Computed values

Calculations on interstitial gallium near the interface between amorphous Al2O3 and the underlying amorphous InGa3Zn2O8 (1.8 Å past interface 1 into the amorphous InGa3Zn2O8, for q = +3 bound to 4 O, for q = +1 bound to 3 O + 1 Zn) with HSE (remark: one site in one model; a metastable level; the glass itself may hold the carrier; includes a wider rearrangement of the stack; not converged with the cell's size; this method missed its lab check; includes rebonding) yield a vertical transition level relative to the a-InGa3Zn2O8 valence band maximum, q = +2 → +1 of 3.37 eV, a reorganisation energy released in charge state +1 after vertical charge transition from +2 of 1.13 eV, a vertical transition level relative to the a-InGa3Zn2O8 valence band maximum, q = +1 → +2 of 0.95 eV, a reorganisation energy released in charge state +2 after vertical charge transition from +1 of 1.29 eV and a mass-weighted distortion ΔQ (+2/+1) of 4.4 amu^½ Å.